When Sc2O3 in C2/m is calculated with r2SCAN, the E − E(Pna21) is -13.69 meV atom⁻¹.